With BEEF-vdW, we obtain for Zn substituting for Hg in CdHg2S3 (C2) (1 in 8) a substitution energy of -0.95 eV. With r²SCAN, we obtain for CmPd3 (Pm-3m) (remark: doubtful) an electronic density of states near the Fermi level (within about 0.4 eV) of 0.476 states/eV per atom. Calculations on an indium atom occupying a calcium lattice site (site 1 of 2) in NaCa2AgBr6 (R3) (site fraction 1/6) with PET-OMat-S (machine-learned potential) yield a substitution energy of 4.31 eV. Calculations on a fluorine atom occupying a nitrogen lattice site (6-fold site) in ditungsten trinitride (W2N3) (P6_3/mmc) (x_F = 16.7%) with HSE06+D3(BJ) yield an electronic density of states near the Fermi level (within about 0.4 eV) of 0.327 states/eV per atom. Calculations on the (001) surface plane of beryllium diphosphide (BeP2) (P2_1/c) (thickness t = 10.3 Å) with LDA yield a valence band maximum below the vacuum level of 5.43 eV. With LDA, we obtain for a (010)-oriented In2B2PAs3 surface (Cm) (thickness t = 9.3 Å) a calculated band gap of 0.35 eV. Calculations on a (001)-oriented Au8Cu surface (I4/mmm) (thickness t = 5.9 Å) with r2SCAN+D3(BJ) (remark: doubtful) yield a vacuum work function of 5.02 eV. Calculations on the (100) surface plane of lanthanum diantimonide (LaSb2) (P4/nmm) (thickness t = 9.0 Å) with PBEsol yield a vacuum work function of 3.22 eV. With HSE06, we obtain for a (100) film of Mg2LaZn2 (about 9 Å thick (on the ordered crystal's own axes), with Ce for the outermost La) a calculated band gap of 0.00 eV. With HSE06, we obtain for a (110)-oriented MgAu8Ga2 surface (C2/m) (thickness t = 7.7 Å) an electronic density of states near the Fermi level (within about 0.2 eV) of 0.209 states/eV per atom. With r²SCAN, we obtain for an oxygen atom occupying a sulfur lattice site (next to 6 Sr) in Sr4PbS5 (I4/mmm) (site fraction 1/25) (remark: doubtful) a substitution energy of 0.01 eV. Calculations on BaIrSnGe (P4/nmm) with r²SCAN yield an electronic density of states near the Fermi level (within about 0.2 eV) of 0.365 states/eV per atom. Calculations on ordered Zn0.375Hg0.625Se0.5Te0.5 (Cm) with HSE06 (remark: doubtful: it includes the strain energy of another functional's geometry) yield an alloy formation enthalpy from the P3m1 parent compounds Zn2SeTe and Hg2SeTe of 15.75 meV atom⁻¹. Calculations on a (10-10)-oriented Pd2NiAu surface (R-3m) (thickness t = 6.4 Å) with HISS (remark: doubtful) yield a vacuum work function of 4.73 eV. With SevenNet-l3i5 (machine-learned potential), we obtain for a cobalt atom occupying a tin lattice site in NiAs-type PtSn (P6_3/mmc) (site fraction 1/16) a substitution energy of 1.96 eV. With LDA, we obtain for a neutral Zn vacancy (3-fold site) in MgScZn3 (P21/m) (40-atom cell, from the pure elements) (remark: doubtful: it includes the strain energy of another functional's geometry) a defect formation energy of 1.79 eV. Calculations on a silicon atom occupying a ruthenium lattice site in Ba2LaRuO6 (P-1) (site fraction 1/4) with r²SCAN (remark: not the ground state) yield a substitution energy of -3.01 eV. With HSE06, we obtain for the (001) surface of Zr8CN2 (C2/m) (4.9 Å film) (remark: doubtful: it includes the strain energy of another functional's geometry) a specific surface energy of 1.64 J m⁻². With r2SCAN-L, we obtain for Mg14GaSn (P4/mmm) an electronic density of states near the Fermi level (within about 0.4 eV) of 0.398 states/eV per atom. Calculations on a selenium atom occupying a sulfur lattice site in Ti3AgS6 (P-31c) (site fraction 1/24) with r2SCAN+SOC (remark: doubtful: it includes the strain energy of another functional's geometry) yield a substitution energy of 0.40 eV. Calculations on Sc6Bi2SbSe3 (C2/m) with HSE06 yield a calculated band gap of 0.00 eV. Calculations on a lead atom occupying a gallium lattice site in KGaPo2 (I4/mcm) (site fraction 1/8) with revPBE0 yield a largest single-site spin moment (m_max) of 0.105 μB. With N12, we obtain for a (101)-oriented Hf5NbFe4 surface (P4/mmm) (thickness t = 9.2 Å) (remark: doubtful) a net magnetic moment μ of 0.15 μ_B/atom. With MACE-MPA-0 (machine-learned potential), we obtain for a (110)-oriented MnP-type platinum silicide surface (thickness t = 4.5 Å) a specific surface energy of 1.29 J m⁻².